Compound, Symmetry, Case, Method, Remark, Result, expt.
PtCuAl6, P4/mmm, -, DFT-r2SCAN, -, density of states N(E) averaged over approximately EF ± 0.2 eV 0.374 states/eV per atom, -
AgCu3Al2, P3m1, -, sX-LDA, -, density of states N(E) averaged over approximately EF ± 0.2 eV 0.246 states/eV per atom, -
NbNi₂Ga, Fm-3m, lattice fixed to that of VNi₂Ga, DFT-PBEsol, -, density of states N(E) averaged over approximately EF ± 0.2 eV 0.543 states/eV per atom; mean Fermi speed 3.420 10⁵ m/s; highest spin magnetic moment among all atomic sites 0.000 μ_B, -
Pd₂AuAgSn, P3m1, lattice fixed to that of Pd₂AuInSn, r2SCAN-L, -, density of states N(E) averaged over approximately EF ± 0.2 eV 0.439 states/eV per atom, -
TiNiCuSi₂, I-4m2, -, DFT-HSE06, -, density of states N(E) averaged over approximately EF ± 0.2 eV 0.285 states/eV per atom; Voigt–Reuss–Hill shear modulus 69.30 GPa; Hill-averaged Young's modulus 182.8 GPa; second-order elastic constant C11 210.4 GPa; second-order elastic constant C12 140.5 GPa; second-order elastic constant C13 132.4 GPa, -
full-Heusler Co₂MnGa, -, +1.6% [110] uniaxial strain, optB86b-vdW, -, density of states N(E) averaged over approximately EF ± 0.2 eV 0.595 states/eV per atom; mean Fermi speed 1.832 10⁵ m/s; spin polarisation in the vicinity of the Fermi level 72.17 %; highest spin magnetic moment among all atomic sites 2.694 μ_B, "unstrained Co2MnGa (L21, Fm-3m): ordered moment 3 μB (for Mn)"
LaMn₂Sb₂, P-3m1, -, AM05+U, -, density of states N(E) averaged over approximately EF ± 0.2 eV 0.615 states/eV per atom; highest spin magnetic moment among all atomic sites 3.533 μ_B, -
SrPtZn, P63/mmc, -, DFT-PBEsol, doubtful, density of states N(E) averaged over approximately EF ± 0.2 eV 0.356 states/eV per atom, -
TiNbAl6, C2/m, -, TM, -, density of states N(E) averaged over approximately EF ± 0.2 eV 0.330 states/eV per atom, -
LuAl, Pm-3m, -0.8% [001] uniaxial strain, DFT-HSE06, -, density of states N(E) averaged over approximately EF ± 0.2 eV 0.338 states/eV per atom; mean Fermi speed 8.041 10⁵ m/s; energy relative to the unstrained structure 0.311 meV/atom; longitudinal stress in uniaxial tension (+) or compression (−) -0.522 GPa, -
BaRu₂BP, I4mm, -, DFT-PBEsol, -, density of states N(E) averaged over approximately EF ± 0.2 eV 0.239 states/eV per atom; Voigt–Reuss–Hill shear modulus 52.60 GPa; Hill-averaged Young's modulus 133.2 GPa; second-order elastic constant C11 229.5 GPa; second-order elastic constant C12 76.28 GPa; second-order elastic constant C13 50.40 GPa, -
PtIn, P6₃/mmc, -, WC, -, density of states N(E) averaged over approximately EF ± 0.2 eV 0.330 states/eV per atom; mean Fermi speed 8.715 10⁵ m/s, -
PdIn, P2₁3, -, DFT-HSE06, -, density of states N(E) averaged over approximately EF ± 0.2 eV 0.245 states/eV per atom, -
CoPt, Pmma, -, HSEsol, -, density of states N(E) averaged over approximately EF ± 0.2 eV 0.385 states/eV per atom; spin polarisation in the vicinity of the Fermi level -43.81 %; highest spin magnetic moment among all atomic sites 2.413 μ_B, "CoPt (CuAuI type, P4/mmm): ordered moment 1.6 μB (for Co, ordered)"
TaWMo₂N₄, P-3m1, P = 12 GPa, DFT-PBEsol, -, density of states N(E) averaged over approximately EF ± 0.2 eV 0.318 states/eV per atom, -
MgLaAg₂Zn₂, P-3m1, -, DFT-r2SCAN, -, density of states N(E) averaged over approximately EF ± 0.2 eV 0.643 states/eV per atom, -